DFT results

B4 zinc oxide, +1.5% shear strain between [1-100] and [11-20]
functional: LAK
calculated band gap: 1.44 eV
measured: unstrained ZnO (P63mc): band gap = 3.2 eV (300 K)

Nb2C (diniobium carbide) (P-3m1), +2.4% biaxial strain in the (10-10) plane
functional: GGA-PBEsol
calculated band gap: 0.00 eV
measured: unstrained NbC0.5 (alloy, orthorhombic): band gap = 0 eV (a metal, no gap)

ordered Ga0.25Al0.75P0.25As0.75 (Pmm2)
functional: HSE
calculated band gap: 2.01 eV

LaPdSi (I41md), +1.5% uniaxial strain along [110]
functional: r²SCAN
calculated band gap: 0.00 eV